We ran DFT (PBEsol) on wurtzite GaN doped with 33.3% In on the cation sites ((0001) film at -3% biaxial strain, one quasi-random Ga32In16N48 cell, single domain) (remark: not checked against measurements) and found that its e33 is 0.56 C m⁻², its e31 is -0.77 C m⁻², its e15 is -0.50 C m⁻² and its substrate-clamped piezoelectric coefficient (e<sub>31</sub>,f) is -0.93 C m⁻². When vacancy-compensated Y-doped Pca2₁ HfO<sub>2</sub>, Y on 6.25% of cation sites and vacancies on 1.56% of O sites ((111) film at 0% biaxial strain, one quasi-random Hf30Y2O63 cell, single domain, axis 1 the long one and 3 along the polarization as counted from fluorite) is calculated with DFT (r2SCAN) (remark: not checked against measurements), the e33 is -1.15 C m⁻², the e31 is -1.58 C m⁻², the e32 is -1.36 C m⁻², the e15 is -0.25 C m⁻² and the e24 is 0.60 C m⁻². When vacancy-compensated Gd-doped Pca2₁ Hf<sub>0.5</sub>Zr<sub>0.5</sub>O<sub>2</sub>, Gd on 6.25% of cation sites and vacancies on 1.56% of O sites ((001) film at +3% biaxial strain, one quasi-random Hf15Zr15Gd2O63 cell, single domain, axis 1 the long one and 3 along the polarization as counted from fluorite) is calculated with r2SCAN+rVV10 (remark: not checked against measurements), the e33 is -2.49 C m⁻², the e31 is -3.90 C m⁻², the e32 is -2.39 C m⁻², the e15 is -0.74 C m⁻² and the e24 is 0.28 C m⁻². When wurtzite GaN doped with 33.3% Sc on the cation sites (stress-free, one quasi-random Ga32Sc16N48 cell, single domain) is calculated with DFT (PBEsol) (remark: not checked against measurements), the e33 is 1.71 C m⁻², the e31 is -0.54 C m⁻², the e15 is -0.25 C m⁻² and the substrate-clamped piezoelectric coefficient (e<sub>31</sub>,f) is -1.47 C m⁻². When vacancy-compensated Lu-doped Pca2₁ HfO<sub>2</sub>, Lu on 6.25% of cation sites and vacancies on 1.56% of O sites ((001) film at 0% biaxial strain, one quasi-random Hf30Lu2O63 cell, single domain, axis 1 the long one and 3 along the polarization as counted from fluorite) is calculated with DFT (LDA) (remark: not checked against measurements), the e33 is -1.34 C m⁻², the e31 is -1.03 C m⁻², the e32 is -1.26 C m⁻², the e15 is -0.11 C m⁻² and the e24 is 0.68 C m⁻². When the noncentrosymmetric orthorhombic Pca2₁ polymorph of Hf<sub>0.5</sub>Zr<sub>0.5</sub>O<sub>2</sub> ((111) film at -2% biaxial strain, one quasi-random Hf16Zr16O64 cell, single domain, axis 1 the long one and 3 along the polarization as counted from fluorite) is calculated with DFT (r2SCAN) (remark: not checked against measurements), the e33 is -1.72 C m⁻², the e31 is -1.40 C m⁻², the e32 is -1.72 C m⁻², the e15 is -0.19 C m⁻² and the e24 is 0.73 C m⁻². When vacancy-compensated In-doped Pca2₁ ZrO<sub>2</sub>, In on 6.25% of cation sites and vacancies on 1.56% of O sites ((001) film at +2% biaxial strain, one quasi-random Zr30In2O63 cell, single domain, axis 1 the long one and 3 along the polarization as counted from fluorite) is calculated with DFT (PBEsol) (remark: not checked against measurements), the e33 is -1.90 C m⁻², the e31 is -2.63 C m⁻², the e32 is -1.83 C m⁻², the e15 is -0.43 C m⁻² and the e24 is 0.59 C m⁻². When wurtzite AlN with Be on 25% of the cation sites and Ti on 25% of the cation sites (stress-free, one quasi-random Al24Be12Ti12N48 cell, single domain) is calculated with r2SCAN+rVV10 (remark: not checked against measurements; linear only in small strains), the e33 is 2.80 C m⁻², the e31 is -0.39 C m⁻², the e15 is 0.02 C m⁻² and the substrate-clamped piezoelectric coefficient (e<sub>31</sub>,f) is -2.07 C m⁻². When ZrO<sub>2</sub>:Ti (Pca2₁, Ti on 6.25% of cation sites) (stress-free, one quasi-random Zr30Ti2O64 cell, single domain, axis 1 the long one and 3 along the polarization as counted from fluorite) is calculated with DFT (PBEsol) (remark: not checked against measurements), the e33 is -1.93 C m⁻², the e31 is -2.52 C m⁻², the e32 is -2.32 C m⁻², the e15 is -0.46 C m⁻² and the e24 is 0.73 C m⁻². When vacancy-compensated Sb-doped Pca2₁ Hf<sub>0.5</sub>Zr<sub>0.5</sub>O<sub>2</sub>, Sb on 6.25% of cation sites and vacancies on 1.56% of O sites (stress-free, one quasi-random Hf15Zr15Sb2O63 cell, single domain, axis 1 the long one and 3 along the polarization as counted from fluorite) is calculated with DFT (r2SCAN) (remark: not checked against measurements), the e33 is -1.16 C m⁻², the e31 is -1.79 C m⁻², the e32 is -1.45 C m⁻², the e15 is -0.34 C m⁻² and the e24 is 0.65 C m⁻². We ran DFT (PBEsol) on polar orthorhombic (Pca21) Hf0.5Zr0.5O2 with Y on 6.25% of the cation sites and Ta on 6.25% of the cation sites ((001) film at -2% biaxial strain, one quasi-random Hf14Zr14Y2Ta2O64 cell, single domain, axis 1 the long one and 3 along the polarization as counted from fluorite) (remark: not checked against measurements) and found that its e33 is -0.83 C m⁻², its e31 is -0.85 C m⁻², its e32 is -1.57 C m⁻², its e15 is -0.02 C m⁻² and its e24 is 0.90 C m⁻². We ran DFT (PBEsol) on wurtzite ZnO with Li on 16.7% of the cation sites and Al on 16.7% of the cation sites (stress-free, one quasi-random Zn32Li8Al8O48 cell, single domain) (remark: not checked against measurements) and found that its e33 is 1.23 C m⁻², its e31 is -0.53 C m⁻², its e15 is -0.47 C m⁻² and its substrate-clamped piezoelectric coefficient (e<sub>31</sub>,f) is -1.12 C m⁻². We ran DFT (PBEsol) on polar orthorhombic (Pca21) ZrO2 with Er on 6.25% of the cation sites and compensating vacancies on 1.56% of the O sites ((111) film at -2% biaxial strain, one quasi-random Zr30Er2O63 cell, single domain, axis 1 the long one and 3 along the polarization as counted from fluorite) (remark: not checked against measurements) and found that its e33 is -1.88 C m⁻², its e31 is -0.68 C m⁻², its e32 is -1.84 C m⁻², its e15 is -0.07 C m⁻² and its e24 is 0.83 C m⁻². We ran hybrid DFT (HSE06) on polar orthorhombic (Pca21) HfO2 with Yb on 12.5% of the cation sites and compensating vacancies on 3.12% of the O sites (stress-free, one quasi-random Hf28Yb4O62 cell, single domain, axis 1 the long one and 3 along the polarization as counted from fluorite) (remark: not checked against measurements) and found that its e33 is -0.54 C m⁻², its e31 is -0.39 C m⁻², its e32 is -0.93 C m⁻², its e15 is 0.12 C m⁻² and its e24 is 0.59 C m⁻². When Hf<sub>0.5</sub>Zr<sub>0.5</sub>O<sub>2</sub>:Ti (Pca2₁, Ti on 6.25% of cation sites) (stress-free, one quasi-random Hf15Zr15Ti2O64 cell, single domain, axis 1 the long one and 3 along the polarization as counted from fluorite) is calculated with r2SCAN+rVV10 (remark: not checked against measurements), the e33 is -1.80 C m⁻², the e31 is -2.44 C m⁻², the e32 is -2.06 C m⁻², the e15 is -0.43 C m⁻² and the e24 is 0.68 C m⁻². We ran DFT (r2SCAN) on wurtzite GaN doped with 4.17% B on the cation sites ((0001) film at -3% biaxial strain, one quasi-random Ga46B2N48 cell, single domain) (remark: not checked against measurements) and found that its e33 is 0.33 C m⁻², its e31 is -0.69 C m⁻², its e15 is -0.43 C m⁻² and its substrate-clamped piezoelectric coefficient (e<sub>31</sub>,f) is -0.76 C m⁻². When vacancy-compensated In-doped Pca2₁ HfO<sub>2</sub>, In on 6.25% of cation sites and vacancies on 1.56% of O sites ((001) film at 0% biaxial strain, one quasi-random Hf30In2O63 cell, single domain, axis 1 the long one and 3 along the polarization as counted from fluorite) is calculated with DFT (PBEsol) (remark: not checked against measurements), the e33 is -1.14 C m⁻², the e31 is -1.37 C m⁻², the e32 is -1.20 C m⁻², the e15 is -0.14 C m⁻² and the e24 is 0.64 C m⁻². When HfO<sub>2</sub>:Sn (Pca2₁, Sn on 6.25% of cation sites) (stress-free, one quasi-random Hf30Sn2O64 cell, single domain, axis 1 the long one and 3 along the polarization as counted from fluorite) is calculated with r2SCAN+rVV10 (remark: not checked against measurements), the e33 is -1.60 C m⁻², the e31 is -1.98 C m⁻², the e32 is -1.55 C m⁻², the e15 is -0.31 C m⁻² and the e24 is 0.56 C m⁻². We ran DFT (r2SCAN) on wurtzite AlN carrying Zn on the cation sublattice at 8.33% site occupancy and O on the anion sublattice at 8.33% site occupancy (stress-free, one quasi-random Al44Zn4N44O4 cell, single domain) (remark: not checked against measurements) and found that its e33 is 1.40 C m⁻², its e31 is -0.53 C m⁻², its e15 is -0.30 C m⁻² and its substrate-clamped piezoelectric coefficient (e<sub>31</sub>,f) is -0.93 C m⁻². When Mg/Hf co-substituted wurtzite AlN with cation-site fractions of 8.33% Mg and 8.33% Hf ((0001) film at +1% biaxial strain, one quasi-random Al40Mg4Hf4N48 cell, single domain) is calculated with r2SCAN+rVV10 (remark: not checked against measurements), the e33 is 2.16 C m⁻², the e31 is -0.62 C m⁻², the e15 is -0.24 C m⁻² and the substrate-clamped piezoelectric coefficient (e<sub>31</sub>,f) is -1.52 C m⁻². When HfO<sub>2</sub> in the polar orthorhombic phase (space group Pca2_1, No. 29) with uncompensated V_O on 3.12% of O sites ((111) film at +2% biaxial strain, Hf32O62 cell, single domain, axis 1 the long one and 3 along the polarization as counted from fluorite) is calculated with r2SCAN+rVV10 (remark: not checked against measurements), the e33 is -1.60 C m⁻², the e31 is -2.16 C m⁻², the e32 is -1.57 C m⁻², the e15 is -0.35 C m⁻² and the e24 is 0.64 C m⁻². When wurtzite AlN doped with 16.7% Gd on the cation sites (stress-free, one quasi-random Al40Gd8N48 cell, single domain) is calculated with r2SCAN+rVV10 (remark: not checked against measurements), the e33 is 1.58 C m⁻², the e31 is -0.69 C m⁻², the e15 is -0.41 C m⁻² and the substrate-clamped piezoelectric coefficient (e<sub>31</sub>,f) is -1.29 C m⁻². When Zn/Zr co-substituted wurtzite AlN with cation-site fractions of 16.7% Zn and 16.7% Zr (stress-free, one quasi-random Al32Zn8Zr8N48 cell, single domain) is calculated with hybrid DFT (HSE06) (remark: not checked against measurements), the e33 is 2.10 C m⁻², the e31 is -0.66 C m⁻², the e15 is -0.31 C m⁻² and the substrate-clamped piezoelectric coefficient (e<sub>31</sub>,f) is -1.65 C m⁻². When wurtzite AlN:Si with 6.25% cation-site substitution and 2.08% of cation sites vacant for charge compensation ((0001) film at +2% biaxial strain, one quasi-random Al44Si3N48 cell, single domain) is calculated with r2SCAN+rVV10 (remark: not checked against measurements), the e33 is 1.91 C m⁻², the e31 is -0.47 C m⁻², the e15 is -0.19 C m⁻² and the substrate-clamped piezoelectric coefficient (e<sub>31</sub>,f) is -1.09 C m⁻².